According to r²SCAN, the Ta-Cr-Ru compound Ta2CrRu in P4/mmm has a bulk modulus K of 257 GPa.
At the r²SCAN level, ruthenium yttrium fluoride (RuYF6) in R-3m (at the lattice parameters of RuAuF6) shows an electronic density of states near the Fermi level (within about 0.2 eV) of 0.692 states/eV per atom and a spin polarisation near the Fermi level of -100 %.
At the PBE0-1/3 level, stannite Cu2ZnGeSe4 ((110) plane strained biaxially by +2.25%) shows an E_strain of 8.426 meV/atom and an average in-plane normal stress (+ tensile, − compressive) of 2.678 GPa.
At the r²SCAN level, NbWFe2Co8 in P-4m2 (+2.25% biaxial strain in the (100) plane) shows an electronic density of states near the Fermi level (within about 0.4 eV) of 1.044 states/eV per atom, a spin polarisation near the Fermi level of -49.54 % and a maximum local spin moment of 2.966 μ_B.
At the N12-SX level, W3Se2Te4 in P-6m2 (-1% biaxial strain in the (0001) plane) shows a calculated band-gap energy of 0.83 eV.
According to r²SCAN, Li2GeS3 in Imm2 has an energy at which optical absorption first reaches 10 per micrometre of 3.789 eV, a reflectivity at 589 nm of 16.91 %, a RI at 589 nm of 2.395, a 589 nm extinction coefficient of 0.061, a RI at 193 nm of 2.209 and a 193 nm extinction coefficient of 1.506.
According to r²SCAN+rVV10, lead oxide (Pb3O4) in Pbam ((001) plane strained biaxially by -1%) has a harmonic average of the effective mass of holes over crystal directions of 0.417 m₀, an E_strain of 1.118 meV/atom and an average in-plane normal stress (+ tensile, − compressive) of -1.121 GPa.
At the mTASK level, delafossite YCuO2 in R-3m ((10-10) plane strained biaxially by +1.2%) shows a calculated band-gap energy of 3.63 eV. Measurements on unstrained YCuO2 (phase not stated) find an optical gap of 3.5 eV.
At the AM05 level, tin telluride (Sn2Te) in P63/mmc shows a bulk modulus K of 47 GPa.
According to PET-OMAD-S (machine-learned potential), Sc3CP in Cmcm has a minimum optical phonon frequency ω_min at the Γ point (imaginary modes negative) of 153.0 cm⁻¹.
At the WC level, K2TeI6 in I4/m shows a me* of 0.57 m₀.
According to GGA-PBEsol, CuCr2Te4 in Fd-3m (spins parallel) has a magnetic moment per atom of 0.76 Bohr magnetons per atom. Experimentally, CuCr2Te4 (normal spinel, Fd-3m) has a saturation moment per atom of 0.704 μB.
At the GGA-PBEsol level, Sr2Mg2ZnHg3Si4 in P1 (ordered, space group Cm, 39% unlike pairs) shows a volume per atom of 21.3 Å³ per atom.
At the r²SCAN level, AuAg3 in Pmm2 shows a Hill-averaged shear modulus GH of 29.82 GPa, a Hill Young's modulus EH of 82.32 GPa, a Hill-averaged Poisson ratio of 0.380, a longitudinal wave speed cL in a polycrystal of 3.524 km/s, a transverse sound velocity vt of the polycrystalline aggregate of 1.550 km/s and a Debye temperature (elastic) of 201.0 K.
At the HSE12 level, zirconium oxide (Zr27O49) in P3m1 ((11-20) plane strained biaxially by +1.6%) shows a calculated band-gap energy of 0.43 eV.
According to MACE-MPA-0 (machine-learned potential), Ru4Si3Ge in R3 has an elastic stiffness coefficient c44 of 97.15 GPa, a Hill-averaged Poisson ratio of 0.240, a longitudinal wave speed cL in a polycrystal of 6.045 km/s, a transverse sound velocity vt of the polycrystalline aggregate of 3.534 km/s and a Debye temperature (elastic) of 489.3 K.